First-principles data

Q: What does r²SCAN+rVV10 give for an N atom (bonded to 2 C and Hf; one of 3 alike) of intact adsorbed Hf(NEtMe)4 on hydroxylated monoclinic (-111) HfO2 with surface densities of 2.3 × 10¹⁴ cm⁻² terminal OH, 2.3 × 10¹⁴ cm⁻² bridging OH and 2.3 × 10¹⁴ cm⁻² H2O (coverage 0.76 per nm²) (remark: at best metastable, as a reacted form is lower; a bond of the surface opens)?
A: The shortest N–C bond length is 1.45 angstrom, the maximum N–C bond length is 1.46 angstrom, the N–Hf bond length is 2.06 angstrom and the vertical distance above the highest heavy atom of the adsorbate-free surface is 2.3 angstrom.